Cu(111) on Ti-ended CaTiO3(010) (orthorhombic perovskite structure)
functional: r2SCAN+rVV10
remark: this method failed a lab check: a work of adhesion's change between two substrates
work of separation: 1.16 J/m^2
metal–substrate work of adhesion W$_{a}$ (not exceeding 2σ_metal): 1.16 J/m^2
angle of contact: 112 deg

Ta(100)/Y$_{3}$TaO$_{7}$(010)
functional: r2SCAN+rVV10
remark: this method failed a lab check: work of separation
work of separation: 1.35 J/m^2

Pnma NiGe(001) on I41/a CaWO4(001)
functional: r2SCAN+rVV10 with HSE06 band edges
remark: this method failed a lab check: a barrier's change between two metals on one substrate
electron injection barrier: 0.782 eV
hole injection barrier: 4.80 eV

I4/mmm Cs2HgO2(001) on P63/mmc WSe2(0001)
functional: r2SCAN+rVV10 with HSE06 band edges
barrier height for holes going from Cs$_{2}$HgO$_{2}$ to WSe$_{2}$: 0.423 eV
barrier height for electrons going from WSe$_{2}$ to Cs$_{2}$HgO$_{2}$: 2.41 eV

TaAs(103) contact to Cu$_{2}$SiSe$_{3}$(010)
functional: r2SCAN+rVV10 with HSE06 band edges
remark: this method failed a lab check: a barrier's change between two metals on one substrate
electron injection barrier: 0.813 eV
hole injection barrier: 0.601 eV

CaO$_{2}$(001)/SnO$_{2}$(110)
functional: r2SCAN+rVV10
work of separation: 0.719 J/m^2
shortest film–substrate distance: 2.34 Å
interface dipole (ID): -0.654 eV

tetragonal Mo2B in I4/mcm
functional: r²SCAN
magnetic moment: 0.00 μ_B/atom

Pnma YCrO3(100) on Pm-3m LaAlO3(110)
functional: r2SCAN+rVV10
work of separation: 3.70 J/m^2
shortest film–substrate distance: 1.88 Å
interface dipole (ID): -0.108 eV